First-principles data

Calculations on an O atom (bonded to 1 In, 1 Ga and 2 Zn; 2.86 Å from the defect) at interstitial H (charge +1; as a hydroxyl; nearest metals Zn at 2.4 Å, Ga at 2.5 Å, Ga at 2.5 Å, In at 2.6 Å and In at 3.0 Å) in amorphous InGaZnO4 of low density (5.53 g/cm³) with r²SCAN (remark: such values missed their lab check; a learned potential made the glass) yield a quadrupole coupling C_Q of ¹⁷O of -3.39 MHz and a field-gradient asymmetry η of 0.64.